DFT results

At the r²SCAN level, CuLa2Ge3 [Pmm2] shows a net moment of 0.07 μB/atom. According to r2SCAN+U+rVV10, TiCl2 [Pc] has a net moment of 0.00 μB/atom. According to r²SCAN, BaPd4F12 [Im-3m] has a net moment of 0.00 μB/atom. According to r²SCAN, Y5Rh [C2/m] has a net moment of 0.00 μB/atom. According to r²SCAN, MnBa4N4 [P-1] has a net moment of 0.00 μB/atom. According to r2SCAN+U, Fe7Ba7F34 [C2/m] has a net moment of 0.12 μB/atom. According to r²SCAN, CsNpV2O8 [C2/m] has a net moment of 0.17 μB/atom. At the r²SCAN level, InCaF6 [Fm-3m] shows a net moment of 0.12 μB/atom. At the r2SCAN+rVV10 level, ReK2Br6 [C2/m] shows a net moment of 0.00 μB/atom. According to r2SCAN+rVV10, ZrCe3Rb3S8 [R-3m] has a net moment of 0.07 μB/atom. According to r²SCAN, RhSr6Na2 [Fm-3m] has a net moment of 0.04 μB/atom. According to r2SCAN+U+rVV10, VCuRb2I6 [C2] has a net moment of 0.20 μB/atom. At the r2SCAN+U level, YCeK2O4 [P2/m] shows a net moment of 0.00 μB/atom. At the r²SCAN level, IrSc3O7 [C222_1] shows a net moment of 0.00 μB/atom. At the r2SCAN+U level, Fe8Co3ZnO16 [P-4m2] shows a net moment of 1.11 μB/atom. According to r2SCAN+U, Ra2MnB6O12 [R-3] has a net moment of 0.24 μB/atom. At the r²SCAN level, CrIn2S4 [Imma] shows a net moment of 0.00 μB/atom. At the r2SCAN+U level, CrYF5 [P2_1/c] shows a net moment of 0.57 μB/atom. At the r2SCAN+U level, SnPuLiCl6 [P-31c] shows a net moment of 0.56 μB/atom. At the r²SCAN level, La4Pt2In [Pbam] shows a net moment of 0.12 μB/atom. According to r²SCAN, EuV2Al20 [Fd-3m] has a net moment of 0.29 μB/atom. At the r2SCAN+U level, TlPu2O6 [P312] shows a net moment of 0.00 μB/atom. At the r²SCAN level, Al3CoY2 [R-3m] shows a net moment of 0.00 μB/atom. According to r2SCAN+U, OsCrO4 [Cmmm] has a net moment of 0.00 μB/atom. At the r2SCAN+U+rVV10 level, MnTlRbBr4 [P2_1/m] shows a net moment of 0.00 μB/atom. At the r²SCAN level, VSbO4 [I4_1md] shows a net moment of 0.33 μB/atom. At the r²SCAN level, Fe2Ti3Hf2 [C2/m] shows a net moment of 0.00 μB/atom. At the r²SCAN level, Mg2Co2Si [P4/mbm] shows a net moment of 0.00 μB/atom. At the r2SCAN+U level, beta-Ni2As2O7 [C2/m] shows a net moment of 0.00 μB/atom. At the r²SCAN level, Ru3MnHf4 [Pmmm] shows a net moment of 0.01 μB/atom. At the r2SCAN+rVV10 level, V2TiAg2Te6 [C2/m] shows a net moment of 0.39 μB/atom. At the r²SCAN level, IrInO4 [I4_1md] shows a net moment of 0.00 μB/atom.